{"formula": "Ca₆Ni₁₆Ge₇", "sg": "Fm3̄m, cubic", "case": "H interstitial (Hᵢ)", "xc": "r2SCAN", "M_tot(host cell + one H atom) − M_tot(host cell) [μ_B]": -0.78}
{"formula": "Ni8Pt", "sg": "I4/mmm", "case": "interstitial H", "xc": "r2SCAN", "M_tot(host cell + one H atom) − M_tot(host cell) [μ_B]": -0.55, "decrease in total magnetic moment on adding one H atom [μ_B]": 0.55}
{"formula": "Fe₃Co₂Si₃", "sg": "P6₃/mcm, hexagonal", "case": "H interstitial (Hᵢ)", "xc": "r2SCAN", "M_tot(host cell + one H atom) − M_tot(host cell) [μ_B]": -0.59, "decrease in total magnetic moment on adding one H atom [μ_B]": 0.59}
{"formula": "gamma-Ge3N4", "sg": "Fd-3m", "case": "interstitial H", "xc": "r2SCAN", "M_tot(host cell + one H atom) − M_tot(host cell) [μ_B]": 0.00}
{"formula": "MgBeSi₂N₄", "sg": "I4̄, tetragonal", "case": "H interstitial (Hᵢ)", "xc": "r2SCAN", "M_tot(host cell + one H atom) − M_tot(host cell) [μ_B]": 1}
{"formula": "ZrTaC₂", "sg": "R3̄m, rhombohedral", "case": "H interstitial (Hᵢ)", "xc": "r2SCAN", "M_tot(host cell + one H atom) − M_tot(host cell) [μ_B]": 0.00}
{"formula": "PtCuBe₂", "sg": "P2₁, monoclinic", "case": "H interstitial (Hᵢ)", "xc": "r2SCAN", "M_tot(host cell + one H atom) − M_tot(host cell) [μ_B]": 0.00}
{"formula": "LiGaSn", "sg": "P6₃mc, hexagonal", "case": "H interstitial (Hᵢ)", "xc": "r2SCAN", "M_tot(host cell + one H atom) − M_tot(host cell) [μ_B]": 0.00}
{"formula": "Mg₂CoNi₃", "sg": "P6₃/mmc, hexagonal", "case": "H interstitial (Hᵢ)", "xc": "r2SCAN", "M_tot(host cell + one H atom) − M_tot(host cell) [μ_B]": -0.16, "decrease in total magnetic moment on adding one H atom [μ_B]": 0.16}
{"formula": "V₂Re", "sg": "I4/mmm, tetragonal", "case": "H interstitial (Hᵢ)", "xc": "r2SCAN", "M_tot(host cell + one H atom) − M_tot(host cell) [μ_B]": 0.00}
{"formula": "AuGaTe₂", "sg": "I4̄2d, tetragonal", "case": "H interstitial (Hᵢ)", "xc": "r2SCAN+rVV10", "M_tot(host cell + one H atom) − M_tot(host cell) [μ_B]": 0.00}
{"formula": "Ru₃Si", "sg": "P4/mmm, tetragonal", "case": "H interstitial (Hᵢ)", "xc": "r2SCAN", "M_tot(host cell + one H atom) − M_tot(host cell) [μ_B]": 0.00}
{"formula": "YFeNi4", "sg": "Cmmm", "case": "interstitial H", "xc": "r2SCAN", "M_tot(host cell + one H atom) − M_tot(host cell) [μ_B]": 0.04, "decrease in total magnetic moment on adding one H atom [μ_B]": -0.04}
{"formula": "Ir₃ZnGa₂", "sg": "P3̄m1, trigonal", "case": "H interstitial (Hᵢ)", "xc": "revTPSS", "M_tot(host cell + one H atom) − M_tot(host cell) [μ_B]": 0.00}
{"formula": "PtCuAl₄", "sg": "P4/mmm, tetragonal", "case": "H interstitial (Hᵢ)", "xc": "r2SCAN", "M_tot(host cell + one H atom) − M_tot(host cell) [μ_B]": 0.00}
{"formula": "V2Ru", "sg": "I4/mmm", "case": "interstitial H", "xc": "r2SCAN", "M_tot(host cell + one H atom) − M_tot(host cell) [μ_B]": 0.00}
{"formula": "GeSi₂N₄", "sg": "I4̄2d, tetragonal", "case": "H interstitial (Hᵢ)", "xc": "r2SCAN", "M_tot(host cell + one H atom) − M_tot(host cell) [μ_B]": 1}
{"formula": "magnesium silicon nitride", "sg": "R3̄m, rhombohedral", "case": "H interstitial (Hᵢ)", "xc": "r2SCAN", "M_tot(host cell + one H atom) − M_tot(host cell) [μ_B]": 1}
{"formula": "Co₂Be₃", "sg": "R3̄m, rhombohedral", "case": "H interstitial (Hᵢ)", "xc": "r2SCAN", "M_tot(host cell + one H atom) − M_tot(host cell) [μ_B]": 0.69}
{"formula": "TiRhAs", "sg": "Pnma", "case": "interstitial H", "xc": "r2SCAN", "M_tot(host cell + one H atom) − M_tot(host cell) [μ_B]": 0.00}
{"formula": "BiIn₃Te₄", "sg": "Pm3̄m, cubic", "case": "H interstitial (Hᵢ)", "xc": "r2SCAN+rVV10", "M_tot(host cell + one H atom) − M_tot(host cell) [μ_B]": 0.00}
{"formula": "Sc₂GeTe", "sg": "R3̄m, rhombohedral", "case": "H interstitial (Hᵢ)", "xc": "r2SCAN", "M_tot(host cell + one H atom) − M_tot(host cell) [μ_B]": 0.00}
{"formula": "Na₃Pt₄Ge₄", "sg": "I4̄3m, cubic", "case": "H interstitial (Hᵢ)", "xc": "r2SCAN", "M_tot(host cell + one H atom) − M_tot(host cell) [μ_B]": 0.00}